Simulation summary

r2SCAN run on Li2HgSiO4 (Pc) finished: theoretical least direct gap = 2.17 eV